Computed values

- BaAlO(BO3) [Pccn]: r2SCAN net magnetization 0.00 Bohr magnetons per atom
- TaP2 [C2/m]: r2SCAN calculated band gap 0.00 eV
- Ta2HgC [P63/mmc]: r2SCAN+rVV10 net magnetization 0.00 Bohr magnetons per atom
- UOs2Si2(001) surface [I4/mmm]: RPBE RPBE adsorption energy of H -0.05 eV, RPBE adsorption energy of N -1.49 eV, RPBE adsorption energy of H relative to that of N 1.44 eV
- PdS6Cl2 [Cmce], (010) surface: band alignment in G0W0 (on r2SCAN's bands) E_vac − E_VBM (G0W0, lowest-energy surface) 7.62 eV, EA (G0W0) 5.63 eV
- niobium oxide trichloride [Cc]: r2SCAN+rVV10 net magnetization 0.00 Bohr magnetons per atom
- DyPdSi(101) surface [Pnma]: r2SCAN surface energy 1.22 J/m²
- CaMg2Al6O12 [P-6]: r2SCAN V/N 8.8 Å³ per atom
- CsLiMoO4 [I-4]: r2SCAN enthalpy of formation -2.33 eV per atom
- ZnMo3S4 [P1]: r2SCAN+rVV10 ρ 5.72 g/cc, energy relative to competing phases 23 meV/atom, E_coh 4.78 eV per atom
- Heusler Cu2ZrAl [Fm-3m]: two-component LDA perfect-crystal positron annihilation lifetime 123 ps
- zinc-blende HgSe [F-43m]: PBE ρ 7.57 g/cc, E_coh 1.61 eV per atom, total DOS at the Fermi energy 0.01 per eV per atom; vs lab value: density = 8.21 g/cm³ (cubic, 298 K), cohesive energy = 1.82 eV per atom (298 K)